Formula, Space group, System, Functional, Remark, Result
tetragonal AlCoIrTa, P4mm, "substitutional niobium on the tantalum site (Nb_Ta), 1 in 8", DFT-PBEsol, -, ΔE_sub 0.09 eV
tetragonal Zn4PdPt3Ba2, P-4m2, "neutral zinc vacancy (V_Zn) (site 1 of 3), 30-atom cell", DFT-r2SCAN, -, mean radial shift ⟨Δr⟩ of the defect's first neighbours (negative if inward) 0.128 Å; maximum change in position of a host atom 0.128 Å
monoclinic Ag3Na9Sb4O16, P2, -, DFT-r2SCAN, -, hole conductivity effective mass (directional harmonic mean) 2.270 m₀
Bi4As4Se8TeS3, Pm, -, SCAN0, -, calculated E_gap 1.18 eV
tetragonal Ir4Mn, I4/m, -, MACE-MPA-0 (machine-learned potential), not the ground state, bulk modulus B 326 GPa
trigonal Ga8Te5S3, P3m1, "substitutional antimony on the sulfur site (Sb_S) (site 2 of 3), 1 in 9", rVV10, doubtful, net μ_spin per cell 0.103 μ_B; max. atomic spin moment m_s 0.022 μ_B
triclinic Co2S25, P1, close pair, r2SCAN+rVV10, -, net μ_spin per cell 2.001 μ_B; max. atomic spin moment m_s 1.886 μ_B
D019 MoCo3, P63/mmc, "Ca substituting for Co, 1 in 18", DFT-PBEsol, -, lattice parameter a 5.111 Å; cell length c 4.102 Å; average distance from the dopant site to its 12 nearest neighbors 2.649 Å; relative change in volume per atom 4.436 %
MgScRhPt, F-43m, -, DFT-PBEsol, -, softest optical mode frequency at q = 0 (negative if unstable) 135.0 cm^-1
tetragonal YbSi3, I4/mmm, "neutral ytterbium vacancy (V_Yb) (12-fold site), 64-atom cell", SG4, doubtful, density of electronic states g(E) within roughly 0.4 eV on either side of the Fermi level 0.348 states/eV per atom
AgCu2Al2, P4/mbm, "(100) surface, 7.1 Å film", DFT-r2SCAN, -, E_vac − E_F 4.51 eV
monoclinic Cr2ScRbO8, C2/m, "neutral hydrogen interstitial (H_i), 48-atom cell", DFT-HSE06, doubtful, calculated maximum gap around the Fermi energy 2.400 eV
monoclinic SrBa5SO5, Cm, -, DFT-r2SCAN, -, average volume per atom 22.5 Å³ per atom
orthorhombic copper metagermanate, -, "isolated sheet, 2 layers", DFT (LDA), not the ground state, magnetic moment 0.00 Bohr magnetons per atom
Rb4KF5, I4/m, "(110) surface, 12.4 Å film", DFT-HSE06, -, calculated E_g (direct) 6.287 eV
orthorhombic Ta2AlScO8, Cmmm, -, DFT-r2SCAN, doubtful, effective mass of electrons 1.09 m₀